DFT results

Formula & Space group & System & experiment & Method & Remark & Result \\
\hline
SrIn6Ga2 & P4/mmm, #123 & substitutional Zn impurity at the Ga site, 1 out of 8 & - & r2SCAN+SOC & doubtful: it includes the strain energy of another functional's geometry & substitution energy 0.04 eV \\
Nb4ZnSnC2 & P-6m2, #187 & (11-20) facet, 6.3 Å thin film & - & DFT (r2SCAN) & - & work function 3.73 eV \\
MnIr5 & - & (010) slab, ≈11 Å thick, Ir → Pt substitution at the outermost Ir sites & - & vdW-DF-cx & - & density of states within about 0.2 eV of the Fermi level 0.932 states/eV per atom; spin polarisation near the Fermi level 33.46 %; largest spin moment on one atom 2.973 μB \\
Ba2Pt3Zn6 & P-62m, #189 & (10-10) facet, 6.8 Å thin film & - & DFT (r2SCAN) & - & surface energy 0.69 J/m² \\
chalcopyrite zinc germanium nitride & - & (110) facet, 9.6 Å thin film & - & hybrid DFT (HSE06) & - & surface energy 1.88 J/m² \\
YScCS & P63mc, #186 & - & - & hybrid DFT (HSE06) & - & volume 17.1 Å³ per atom \\
InGa2AsSb2 & Imm2, #44 & (010) facet, 12.9 Å thin film & - & hybrid DFT (HSE06) & - & theoretical band gap 1.16 eV \\
LaCO & C2/m, #12 & substitutional As impurity at the C site, 1 out of 8 & - & DFT-PBEsol & - & net spin moment of the cell 1 μB; largest spin moment on one atom 0.199 μB \\
Rb4Mg4BiAs3 & I4mm, #107 & - & - & r2SCAN+D4 & doubtful: it includes the strain energy of another functional's geometry & energy of mixing from RbMgAs and RbMgBi in the P4/nmm structure 19.02 meV/atom \\
Ca2AlNbO6 & P21/c & - & - & DFT (r2SCAN) & - & energy of formation -3.29 eV per atom \\
YZn2Ge2 & Cmcm, #63 & - & - & DFT-PBEsol & - & volume 17.7 Å³ per atom \\
CuTa2O6 & Imm2 & (100) surface, 5.7 Å film & - & hybrid DFT (HSE06) & - & ionization potential 7.67 eV \\
AgTl2VCl6 & - & (10-10) slab, ~12 Å thick, indexed on the ordered crystal's axes, outermost Cl replaced by F & - & DFT-PBEsol & - & net moment 0.20 μB per atom \\
Hf8Co4SnSb3 & Cm, #8 & - & - & PET-OMat-S (machine-learned potential) & - & bulk modulus 116 GPa \\
Nb2MoSe2Te4 & P3m1, #156 & substitutional S impurity at the Se site (site 1 of 2), 1 out of 8 & - & DFT (r2SCAN) & doubtful: the cells may differ in a second way, such as a distortion that only some of them made, so their differences needn't come from the stated change & density of states within about 0.4 eV of the Fermi level 0.595 states/eV per atom \\
MgNi2 & Fd-3m, #227 & substitutional Ag impurity at the Ni site, 1 out of 16 & - & SevenNet-l3i5 (machine-learned potential) & - & substitution energy 0.74 eV \\
MgHg2Te3 & Imm2 & (010) surface, 13.8 Å film & - & TASK & - & electron affinity 4.00 eV \\
CsVSe2 & C2/c, #15 & (001) facet, 10.6 Å thin film & - & hybrid DFT (HSE06) & doubtful: this k-mesh is coarse for a metal & ionization potential 4.74 eV \\
Ca4IrCu & C2/c, #15 & (001) facet, 10.6 Å thin film & - & optB88-vdW & - & density of states within about 0.2 eV of the Fermi level 0.655 states/eV per atom \\
Ca2Au3InAl4 & P-4m2, #115 & neutral In self-interstitial, calculated in a cell of 30 atoms & - & DFT (r2SCAN) & - & largest shift of a host atom 2.408 Å \\
AlPSiS & - & neutral Si antisite on the Al site in a sheet, supercell size: 48 atoms, reference: pure elements & - & PET-OMat-S (machine-learned potential) & - & defect formation energy 1.83 eV \\
fcc palladium & - & - & band gap 0 eV (a metal, no gap) & hybrid DFT (HSE06) & - & theoretical band gap 0.00 eV \\
CaPS3 & - & neutral Ca vacancy in a sheet, 40-atom cell & - & HISS & doubtful & electron affinity 7.20 eV \\
FeCoSi & Pnma, #62 & - & - & optB86b-vdW & - & density of states within about 0.4 eV of the Fermi level 1.021 states/eV per atom; spin polarisation near the Fermi level -40.41 %; largest spin moment on one atom 1.933 μB \\
NiAl5 & I4/mcm, #140 & neutral Al antisite on the Ni site, calculated in a cell of 48 atoms & - & vdW-DF-cx & - & density of states within about 0.4 eV of the Fermi level 0.298 states/eV per atom \\
Mg2Pb2SnS5 & R3m, #160 & neutral Pb vacancy (site 1 of 2), calculated in a cell of 30 atoms & - & hybrid DFT (HSE06) & - & mean outward shift of the defect site's first shell of neighbours 0.166 Å; largest shift of a host atom 0.685 Å \\
Ti3VWC5 & R3m & B substituting for C (site 4 of 5), 1 in 20 & - & r2SCAN+SOC & doubtful: it includes the strain energy of another functional's geometry & substitution energy -0.29 eV \\
FePtNi6 & P-6m2, #187 & - & - & DFT (r2SCAN) & doubtful: it includes the strain energy of another functional's geometry & energy of formation -0.06 eV per atom \\
Mn2Fe4Co & C2 & - & - & DFT (r2SCAN) & - & lattice constant a 4.659 Å; lattice constant b 17.72 Å; lattice constant c 2.549 Å; density 7.391 g/cm³; mean distance to the nearest neighbour 2.517 Å; mean distance from Co to its 12 nearest neighbours 2.608 Å \\
Mg2Cd2Se3Te & R3m, #160 & (11-20) facet, 10.8 Å thin film & - & DFT (r2SCAN) & - & ionization potential 5.69 eV \\
Hf4Zr2CN5 & C2/m, #12 & (010) facet, 9.6 Å thin film & - & hybrid DFT (HSE06) & - & theoretical band gap 0.00 eV \\
Sn5Se6 & C2/m, #12 & (010) facet, 18.4 Å thin film & - & HISS & - & density of states within about 0.2 eV of the Fermi level 0.156 states/eV per atom \\